DFT results

r2SCAN predicts that the (001) surface of LaZnIn5 (space group P4/mmm) (terminated by 2 In, with Zn beneath and, on the other side, LaIn-terminated, with 2 In beneath) has a mean surface excess energy per unit area of 0.73 J/m^2 and a mean direction-averaged surface stress (tensile positive) of 1.4 N/m.
r2SCAN+rVV10 predicts that the (010) surface of ordered BaTe0.2Se0.8 (space group Immm) (Ba5TeSe4-terminated, with Ba5TeSe4 beneath, from the bulk band edges) has an E_vac − E_CBM of 2.42 eV.
r2SCAN gives the (001) surface of CaSiP2 (space group I-42d) (ending in half a plane of P over CaSi, from the bulk band edges) an E_vac − E_VBM of 4.84 eV.
r2SCAN predicts that N at the O position in hexagonal lanthanum oxide (space group P-3m1) has a metastable (+1/0) donor level above the valence band of 0.86 eV.
r2SCAN gives the (10-1) surface of Zr(C2O4)(OH)2 (space group C2/c) (O-terminated, with H beneath) an outward relaxation of surface O atoms relative to the slab center of 0.41 angstrom.
HSE06 predicts that Al at the Zn position in SrZnAsF (space group P4/nmm) (remark: further charges may be stable) has a (+1/0) donor level above the valence band of 1.49 eV and a (+1/0) donor level below the conduction band of 0.01 eV.
HSE06 gives a pair made of P at the Si position and an O monovacancy in zircon-type ZrSiO4 a (+3/+1) transition level above the valence band of 2.45 eV, a (+3/+1) transition level below the conduction band of 4.00 eV, a (+1/0) donor level above the valence band of 5.40 eV, a (+1/0) donor level below the conduction band of 1.05 eV, a (0/−1) acceptor level above the valence band of 5.63 eV and a (0/−1) acceptor level below the conduction band of 0.82 eV.
HSE06 gives the (10-1) surface of C16H10N4O8Zn2 (space group P21/c) (terminated by 2 O (out of H2O4), with half a layer of C, H2O2 (out of H2O4) and CN beneath, from the bulk band edges) an E_vac − E_VBM of 6.71 eV.
HSE06 gives the (010) surface of Ca3SiO (space group Pnma) (ending in half a plane of Ca over CaSi, from the bulk band edges) (remark: The ionisation energy lies outside the usual range, so it may be wrong) an E_vac − E_CBM of 1.45 eV.
r2SCAN with HSE06 band edges predicts that a Ga monovacancy in CdGaON (space group Pca21) has a ZPL energy for hole capture by the +1 charge state of 0.94 eV, a d_FC (hole capture, initial charge state +1) of 0.52 eV, a mean phonon energy E_ph for capture of a hole by the +1 charge state of 38 meV, a HR factor S, lower limit (h⁺ capture, charge state +1) of 13.5, a classical NMP hole-capture barrier (initial charge state +1) of 0.08 eV and an emission peak energy for radiative hole capture in charge state +1 of 0.42 eV.
HSE06 predicts that a pair made of C at the N position and Ca at the Ga position in gallium nitride (remark: C_N–Ca_Ga(+4) may not be converged) has a total magnetic moment in charge state +4 of 0 Bohr magnetons.
HSE06 gives the (21-30) surface of stillwellite-type BaBAsO5 (terminated by O (out of BO2), with O (out of BO2), BaAsO (out of Ba2BAs2O), O, O, BaAs (out of BaAsO), BO (out of BO2), O, O, O, 2 O, BO2, BaBAsO (out of Ba2BAs2O), O, O, BaAs (out of BaAsO) and BO2 beneath, from the bulk band edges) an E_vac − E_CBM of 2.32 eV.
r2SCAN predicts that SrIrO4 (space group C2/c) has an E_hull of 22 meV atom⁻¹, a cohesion energy of 5.00 eV/atom, a ρ of 6.32 g/cc and a formation energy E_f calculated with spin–orbit coupling (SOC) of -1.629 eV/atom.
r2SCAN with HSE06 band edges predicts that interstitial H in scandium(III) sulfide (space group Fddd) (remark: further charges may be stable) has a (+1/−1) transition level above the valence band of 1.93 eV and a (+1/−1) transition level below the conduction band of 0.07 eV.
r2SCAN with HSE06 band edges predicts that Sn at the In position in ordered CuIn0.5Al0.5Se2 (space group I-42m) (in the growth environment that most promotes this defect) has a formation energy with the Fermi level at midgap of 0.44 eV.
r2SCAN+rVV10 gives the (001) surface of Ag2RuO2F4 (space group C2/m) (O-terminated, with Ag beneath, from the bulk band edges) an E_vac − E_VBM of 6.40 eV.
HSE06 gives Sr on Hf's site in HfO2 (space group Pca21) (remark: the host may rearrange around Sr_Hf(+2); the host may rearrange around Sr_Hf(+1)) a (+2/+1) double donor level above the valence band of 0.56 eV and a (+2/+1) double donor level below the conduction band of 5.53 eV.
r2SCAN+rVV10 gives CuAuTe (space group C2/m) a bulk interlayer spacing of 7.71 angstrom and a minimum interlayer atom–atom distance of 3.82 angstrom.
r2SCAN predicts that migration of the He interstitial in hexagonal boron nitride (space group P63/mmc) (charge state 0) has a migration barrier within the (0 0 1) plane of 0.26 eV.
r2SCAN gives the (11-1) surface of palladium sulfate (space group C2/c) (O-terminated, with SO beneath, from the bulk band edges) an E_vac − E_VBM of 7.32 eV.
r2SCAN+rVV10 gives Pm2GeCl2 (space group R-3m) a heat of formation of -1.95 eV/atom.
HSE06 gives the (001) surface of SrMgGe (space group Pnma) (Sr-terminated, with Ge beneath, from the bulk band edges) an E_vac − E_CBM of 1.79 eV.
r2SCAN gives the (110) surface of CsCl-type ScMg (ScMg-terminated, with ScMg beneath) a surface energy per unit area of 1.18 J/m^2.
HSE06 predicts that the (110) surface of chalcopyrite zinc tin arsenide (space group I-42d) (As-terminated, with ZnSn beneath, from the bulk band edges) has an E_vac − E_CBM of 4.43 eV.